First-principles data

Compound & System & Theory & Bader charge of the reacting Cu atom at the transition state [e] & Bader charge of the reacting C atom at the transition state [e] & Bader charge of the reacting H atom at the transition state [e] \\
\hline
clean Cu(111) surface & reaction Ru(EtCp)(NC4H4) → C11H12NRu* + H* (by C-H scission; Ru(EtCp)(NC4H4) = (ethylcyclopentadienyl)(pyrrolyl)ruthenium) at a full inhibitor layer of butanethiol (bound by BuSH → C4H9S* + ½ H2; 6.1 per nm²), less one molecule per cell,, in-plane cell area 1.48 nm² & r2SCAN+rVV10 & 0.17 & 0.15 & -0.07 \\